α-germanium nitride, S_N defect (site 3 of 4), site fraction 1/16
functional: PET-OMat-S (machine-learned potential)
substitution energy: 2.08 eV

β-molybdenum disilicide (space group #180), Ga_Si defect, site fraction 1/18
functional: r2SCAN meta-GGA
substitution energy: 0.21 eV

SnPt2Se6 (space group P-3m1), Cl substituting for Se (site 1 of 3), 1 in 24
functional: PET-OMat-S (machine-learned potential)
remark: doubtful: it includes the strain energy of another functional's geometry
substitution energy: 0.28 eV

Ga3Al2As4Sb (space group Cm), Si substituting for As (site 2 of 4), 1 in 12
functional: DFT (PBE)
remark: doubtful: it includes the strain energy of another functional's geometry
substitution energy: 1.33 eV

trigonal InAl2N3 (space group #156), Cd_Al defect (site 2 of 4), site fraction 1/12
functional: AM05
remark: doubtful: it includes the strain energy of another functional's geometry
substitution energy: 4.92 eV

rhombohedral MgB2TiO6 (space group #148), Sb_Ti defect, site fraction 1/4
functional: DFT (PBEsol)
substitution energy: 6.05 eV

rhombohedral MgZnSnGeO6 (space group #146), Cd_Mg defect, site fraction 1/4
functional: PET-OMat-S+D3(BJ) (machine-learned potential)
substitution energy: 3.97 eV

trigonal ordered ZnS0.75Se0.25 (space group #156), Cl_S defect (site 1 of 3), site fraction 1/12
functional: DFT-LDA
substitution energy: 1.66 eV

Al2O3 (space group R3m), Cl substituting for O (site 2 of 3), 1 in 21
functional: r2SCAN+rVV10
remark: doubtful: it includes the strain energy of another functional's geometry
substitution energy: 7.46 eV

GaNO4 (space group I-4), Sn substituting for Ga, 1 in 4
functional: SevenNet-l3i5 (machine-learned potential)
substitution energy: 0.83 eV

tetragonal MoGeSi (space group #107), Re_Mo defect, site fraction 1/9
functional: PET-MAD-S 1.6 (machine-learned potential)
substitution energy: 0.54 eV

Cu3Se2 (space group Cmm2), I substituting for Se (8-fold site), 1 in 12
functional: PET-OMAD-S (machine-learned potential)
substitution energy: 0.38 eV

rhombohedral AlBAs2 (space group #160), S_As defect (next to 1 B), site fraction 1/14
functional: DFT-LDA
remark: doubtful
substitution energy: -0.93 eV

2H-gallium(II) sulfide, Sn_Ga defect, +1% (0001) epitaxial strain, dopant fraction 1/16
functional: PBE+D3
remark: doubtful: it includes the strain energy of another functional's geometry
substitution energy: 1.93 eV

hexagonal ordered Si0.5Ge0.25Sn0.25 (space group #187), Pb_Sn defect, site fraction 1/8
functional: PET-MAD-S 1.6 (machine-learned potential)
substitution energy: 0.62 eV

orthorhombic ZrSnS4 (space group #74), P_S defect (next to 1 Sn and 2 Zr), site fraction 1/16
functional: DFT (PBE)
substitution energy: 2.07 eV

alpha-titanium (space group #194), Sc_Ti defect, site fraction 1/36
functional: MACE-MPA-0 (machine-learned potential)
substitution energy: 0.23 eV

trigonal HfTaNbC3 (space group #164), Zr_Hf defect, site fraction 1/6
functional: DFT-LDA
remark: doubtful: it includes the strain energy of another functional's geometry
substitution energy: 0.16 eV

4H-silicon carbide, Sb_Si defect (site 2 of 2), +1.2% (0001) epitaxial strain, dopant fraction 1/16
functional: MACE-MPA-0 (machine-learned potential)
substitution energy: 3.65 eV

W4S5Te3 (space group Cm), V substituting for W (next to 5 S and 1 Te), 1 in 8
functional: PBE+D3(BJ)
substitution energy: -0.37 eV

rhombohedral ordered Sn0.375Si0.625 (space group #160), P_Si defect (site 4 of 5), +1.6% (0001) epitaxial strain, dopant fraction 1/20
functional: DFT-LDA
substitution energy: 0.22 eV

trigonal ZrSnS2Se2 (space group #156), Ga_Sn defect, site fraction 1/4
functional: MACE-MPA-0+D3(BJ) (machine-learned potential)
substitution energy: 0.18 eV

In3GaAlP5 (space group R3m), Hg substituting for Ga, 1 in 4
functional: SevenNet-l3i5 (machine-learned potential)
substitution energy: 1.27 eV

trigonal Ge7C (space group #156), Si_Ge defect (site 5 of 7), site fraction 1/28
functional: SevenNet-0 (machine-learned potential)
substitution energy: -0.45 eV

zinc-blende GaAs (space group F-43m), Si substituting for As, 1 in 16
functional: PET-OMAD-S (machine-learned potential)
substitution energy: 1.07 eV

trigonal VCo2Si6 (space group #164), As_Si defect (next to 1 Co, 3 Si and 3 V), site fraction 1/24
functional: MACE-MPA-0 (machine-learned potential)
substitution energy: -0.04 eV

monoclinic ordered InP0.2As0.8 (space group #8), Se_As defect (site 1 of 4), site fraction 1/12
functional: DFT-LDA
remark: doubtful: it includes the strain energy of another functional's geometry
substitution energy: -0.18 eV

hexagonal ordered W0.5Mo0.5Te2 (space group #187), Ta_Mo defect, site fraction 1/4
functional: rev-vdW-DF2
substitution energy: -0.08 eV

cubic ordered InAs0.75P0.25 (space group #215), Se_P defect, site fraction 1/4
functional: DFT-LDA
remark: doubtful: it includes the strain energy of another functional's geometry
substitution energy: -0.36 eV

monoclinic CdZn3SO3 (space group #6), Sb_Cd defect, (001) biaxial strain ε_∥ = +1.5% (ordered-cell indexing), 1 of 4 sublattice sites
functional: PET-OMat-S (machine-learned potential)
substitution energy: 0.78 eV

trigonal W2Mo2S3Se5 (space group #156), Fe_Mo defect (site 1 of 2), site fraction 1/6
functional: PBE+D3(BJ)
substitution energy: 2.59 eV

trigonal ordered W0.5Mo0.5Al5 (space group #149), Si_Al defect (site 4 of 5), site fraction 1/30
functional: DFT (PBE)
substitution energy: 0.52 eV